1. amorphous In-Ga-Zn-O (In:Ga:Zn = 10:1:1), In atom (with a share of the trapped electrons; neighbours O at 2.09, 2.20, 2.31 and 2.32 Å; nearest metal In at 2.89 Å; 2.71 Å from the defect) at interstitial H (charge -1; as a hydroxyl; nearest metals Ga at 2.5 Å, In at 2.7 Å, In at 2.9 Å, In at 2.9 Å and In at 2.9 Å): HSE06 on r2SCAN geometries (remark: such values missed their lab check, which had only other elements; a learned potential made the glass; metals trap two of the electrons, and in HSE06 such forms are almost never as stable as charge +1) ¹¹⁵In nuclear quadrupole coupling constant (C_Q) -406 MHz, EFG asymmetry parameter η 0.19
2. Ni on Si's site near the interface of pseudomorphic Si0.75Ge0.25 on Si(001), 2.1 Å into the Si0.75Ge0.25 from interface 1, at a site bonded to 4 Si: r²SCAN (remark: one site in one model; one charge is only metastable) (+1/0) charge transition level above the VBM of Si0.75Ge0.25 -0.16 eV, (-1/-2) charge transition level above the VBM of Si0.75Ge0.25 0.63 eV
3. reaction Si2H6* → 2 SiH3* on Si-terminated CoSi2(111) precovered with 3.4 (EtCp) per nm², 1.49 nm² cell: harmonic transition-state theory on rev-vdW-DF2 (remark: this method missed its lab check on clean surfaces' barriers; the layer has a lower arrangement that the search missed; DFT didn't follow the whole path) log10 k_fwd (s⁻¹) at 200 °C -11.7, log10 k_fwd (s⁻¹) at 300 °C -7.9, log10 k_fwd (s⁻¹) at 400 °C -5.2, log10 of the reactive sticking probability at 300 °C, assuming no blocking by the layer -20.1
4. ZnF2(110) surface, ligand transfer F* + AlCl(CH3)2 → CH3* + AlFCl(CH3), which hands CH3 to a top Zn atom (originally bonded to 5 F; already with 1 CH3 in place of as many F), 1.65 nm² cell: ωB97M-V//r2SCAN+rVV10 (remark: not checked against measurements) energy of adsorption before the reaction step (negative if bound) -2.14 eV, ΔE_rxn (separated reactants → adsorbed products, before desorption) -1.23 eV
5. LiF(100) surface, ligand transfer F* + SiCl3(CH3) → Cl* + SiFCl2(CH3), which hands Cl to a top Li atom (originally bonded to 5 F), 1.18 nm² cell: HSE06-D3(BJ)//r2SCAN+rVV10 (remark: not checked against measurements; the product has a lower form) net reaction energy including product desorption, relative to the separated reactants 1.36 eV, E_des(product) 1.11 eV
6. aqueous-phase attack of the HF2⁻ ion that cleaves the Si–N bond of Si(OH)3-NH2 (a cluster representing silicon nitride), no further explicit waters, etchant at 1 mol/L, associative path: ωB97M-V/SMD//B3LYP-D4 (remark: this method missed its lab check; with so few waters the separated reactants lie too high, so the etchant seems too reactive) ΔE_elec of the product complex vs. separated reactants -89.9 kJ mol⁻¹
7. the transition state of the gas-phase ligand exchange Ni(CH2CHCH2)Cp + BCl3 → NiCpCl + BCl2CH2CHCH2, triplet path: ωB97X-D3(BJ) length of the breaking Ni–C bond 2.09 Å, Ni–C Mayer BO (bond being broken) 1.41, length of the breaking B–Cl bond 1.78 Å, B–Cl Mayer BO (bond being broken) 1.12, Ni···Cl separation in the nascent bond 2.53 Å, BO_Mayer(Ni–Cl) of the forming bond 0.28
8. underdense amorphous InGaZnO4 of density 4.75 g/cm³, O atom (bonded to 2 Ga and 1 Zn; 2.56 Å from the defect) at an O vacancy holding one H (charge -1; as H on metal; the missing O was bonded to 2 In, 1 Ga and 1 Zn; nearest metals In at 1.7 Å, Ga at 2.0 Å, In at 2.4 Å, Zn at 2.7 Å and Zn at 3.4 Å): r²SCAN (remark: such values missed their lab check; a learned potential made the glass; it may ionize in a larger cell; metals trap two of the electrons, and in HSE06 such forms are almost never as stable as charge +1) nuclear quadrupole coupling constant C_Q of ¹⁷O 4.09 MHz, EFG asymmetry parameter η 0.59
9. reaction Ni(PF3)* → Ni* + PF3* on Ni-terminated δ-Ni2Si(100) (axes b < a < c) precovered with 15.3 Si per nm², 1.05 nm² cell: optB88-vdW//rev-vdW-DF2 (remark: the same calculation in rev-vdW-DF2 missed its lab check on clean surfaces' barriers) E_TS − E_IS, with the adsorbed reactant as initial state 1.19 eV, E_a,rev (from separately adsorbed products) 0.32 eV
10. a-GeSe2, reaction Se-Se + CH3OH → Se-OCH3 + H-Se of one molecule with one Se-Se bond, at one 2.38 Å bond picked for a low transition state, with the attacked Se bonded to 1 Ge and 1 Se, and the leaving Se to 1 Ge and 1 Se at an angle of 96° to the bond, with the molecule beside it, before it reacts: r2SCAN+rVV10 (remark: a learned potential made the glass) d(Se_attacked–Se_leaving) 2.37 Å, Se···O separation of the attacked centre and the guest molecule's O 3.65 Å, distance d(O–H) between the molecule's O and the H being transferred 0.97 Å, r(leaving Se···transferred H) 2.73 Å
11. GaN(10-10) with 1 ML NH2 atop surface Ga and 1 ML H atop surface N (one per site), band of the Si-N stretch of NH bonded to Ga and Si (mixed with the skeletal bend at Si bonded to three C and N; one mode per cell) at the reacting site after the step N-H* + SiMe3(NMe2) → N-SiMe3* + HNMe2, 1.0 nm² cell: PBEsol (remark: another conformer than in r2SCAN+rVV10; the product may have lower forms) harmonic frequency 880 1/cm
12. 4H-SiC in P63mc, No. 186, O(C)–Ge(Si) pair, 4H polytype, charge +1, spin 1/2, on the hexagonal site of C and the quasi-cubic site of Si, about Cs symmetry, nucleus: O with 3 Si at 1.83 to 1.85 Å, part of the defect, 2.56 Å from the atom with the most spin: PBEsol on HSE06 geometries isotropic part of the ¹⁷O hyperfine tensor -190 MHz, anisotropic part b of the ¹⁷O hyperfine interaction (A∥ = a_iso + 2b) -10.7 MHz, C_Q(¹⁷O) 5.71 MHz, local spin population from Voronoi analysis 0.114 electrons
13. B diffusion along the coincidence interface between Rh (111) and the Ta-terminated (0001) face of WC-type TaN, matched at 16:13 surface cells, rotated by 13.9°, TaN strained by 1.5% and 1.5%: r²SCAN (remark: this method missed its lab check; an idealized interface) sum of migration energy along [-101] and any defect formation energy 1.90 eV, sum of migration energy along [1-21] and any defect formation energy 1.90 eV, activation energy in the easiest direction minus the bulk value -0.27 eV, Q_gb,min − Q_bulk + E_seg -0.54 eV
14. rupture of the Si–N linkage of Si(OH)3–NHSi(NH2)3 (a molecular model of silicon nitride) on reaction with the F⁻ ion in water, 3 further explicit waters, etchant at 1 mol/L, an alternative to the lowest path found, associative path: r2SCAN-D4/SMD//B3LYP-D4 (remark: this method missed its lab check; ωB97M-V's Si-N barriers are far below those from measured etch rates) Gibbs energy of activation at 25 °C taken as the largest increase from the reactants or any preceding minimum 56.9 kJ mol⁻¹
15. second saddle point on the aqueous H3PO4 pathway breaking the Hf-N bond of Hf(OH)3-NHHf(OH)3, a cluster model of a surface-oxidised nitride of Hf, 3 further explicit waters, etchant at 1 mol/L, a path on which the metal first binds the new group; at this point: Hf-O forms: B3LYP-D4/C-PCM hafnium–nitrogen separation along the bond to the leaving group 2.253 Å, imaginary frequency magnitude 95 1/cm, interatomic distance r(Hf-O) for the developing bond 2.939 Å, bond angle between the attacking and departing groups 70 deg
16. monoclinic HfO2 in P21/c, No. 14, N(i)–Sn(Hf) pair, charge +2, spin 1/2, about C1 symmetry, nucleus: Hf with 7 O at 2.06 to 2.27 Å and 1 N at 2.38 Å, 2.38 Å from the atom with the most spin: HSE06 local spin population from Voronoi analysis -0.007 electrons, p-orbital spin population in the atom's PAW sphere -0.001 electrons, integrated d spin density inside the atomic PAW sphere -0.007 electrons
17. wurtzite AlN in P63mc, Hf on Al's site next to interstitial H, charge +1, spin 1/2, about Cs symmetry, nucleus: Hf with 5 N at 2.03 to 2.92 Å and 1 H at 2.08 Å, part of the defect, 2.08 Å from the atom with the most spin: DD-PBE0 on HSE06 geometries (remark: this charge is never the stable one; the isotropic part lacks core polarization) ¹⁷⁷Hf isotropic hyperfine parameter a_iso -22.0 MHz, axial part (A∥ − A_iso)/2 of the ¹⁷⁷Hf hyperfine tensor 11.6 MHz
18. amorphous indium gallium oxide with an atomic In:Ga ratio of 1:1, O atom (neighbours Ga at 1.82 Å (which has 4 O), Ga at 1.86 Å (4 O), In at 2.15 Å (6 O)), defect-free, quenched sample 5, 1 eV broadening, energy scale calibrated to ZnO's measured peak: r2SCAN with half a core hole (remark: not checked against measurements; a learned potential made the glass) O K-edge XANES peak height (absolute cross section, peak 1 of 2) 1.09 Mb, O K-edge XAS peak cross-section (peak 2 of 2) 0.98 Mb
19. SiCl4* on Si-terminated tetragonal MoSi2(112) with Mo* preadsorbed at 19.4 nm⁻², 1.24 nm² cell: r2SCAN+rVV10//rev-vdW-DF2 (remark: the same calculation in rev-vdW-DF2 missed its lab check on clean surfaces; an adsorbed state may be short-lived; it may split as it lands; it binds differently on the clean surface) ΔΔE_ads vs. clean surface (positive = weaker binding) -0.72 eV
20. bixbyite Sc2O3, Pt(Sc), on the 24d site with 6 O neighbours at a mean 2.12 Å, with the pure elements as reservoirs: HSE06 (remark: a hybrid suits this metal reservoir poorly; not checked against measurements) charge-state -1 formation energy (E_F at the VB maximum) 12.34 eV, charge-state -3 formation energy (E_F at the VB maximum) 20.85 eV
21. zinc blende Si0.5Ge0.5, H(i)–Sn(Ge) pair, an ordered alloy, charge 0, spin 1/2, about C3v symmetry, nucleus: Si with 4 Ge at 2.40 to 2.41 Å and 1 H at 2.53 Å, 5.93 Å from the atom with the most spin, mean of 3 alike: DD-PBE0 on HSE06 geometries (remark: this charge is never the stable one; sensitive to the k-mesh; the isotropic part lacks core polarization) ²⁹Si Fermi contact term -1.09 MHz, axial spin-dipolar term b of the ²⁹Si A-tensor (A∥ = a_iso + 2b) -3.42 MHz
22. the reaction RhH(CO)4* → Rh(CO)4* + H* on Rh(111) precovered with 6.0 CO per nm², 1.01 nm² cell: rev-vdW-DF2 (remark: this method missed its lab check on clean surfaces' barriers; a ligand is bound by another atom than usual; an adsorbed state may be short-lived; it may split as it lands; the layer rearranges into a higher form than its reference, and a lower one may exist) E_TS − E_IS, with the adsorbed reactant as initial state 0.21 eV
23. Ge dangling bond (backed by three Si) with added F near the interface of SiO2 on relaxed Si0.75Ge0.25(001), 0.6 Å into the Si0.75Ge0.25 from interface 2: HSE06 (remark: one site in one model; the site was built around H, so may be tight; a lower structure may be missing; not checked against measurements) F binding energy at fixed charge state q = 0 (free-atom reference, positive = bound) 4.74 eV, energy released on binding a free F atom when E_F lies at the top of the Si0.75Ge0.25 valence band 4.74 eV, fluorine binding energy referenced to the isolated atom (Fermi energy at the center of the Si0.75Ge0.25 bandgap, positive if favorable) 4.55 eV, energy gain on capture of a neutral F atom from vacuum (Fermi level at the Si0.75Ge0.25 conduction-band minimum, positive if exothermic) 4.04 eV
24. amorphous indium gallium oxide with an atomic In:Ga ratio of 1:2, In atom (neighbours O at 2.12, 2.12, 2.15, 2.20, 2.23 and 2.38 Å; nearest metal Ga at 3.07 Å; 2.59 Å from the defect) at interstitial H (charge +1; as a hydroxyl; nearest metals Ga at 2.4 Å, Ga at 2.5 Å, In at 2.6 Å, Ga at 2.9 Å and In at 3.3 Å): r²SCAN (remark: such values missed their lab check, which had only other elements; a learned potential made the glass; includes a lasting rearrangement of the glass) ¹¹⁵In nuclear quadrupole coupling constant (C_Q) 178 MHz, EFG asymmetry parameter η 0.71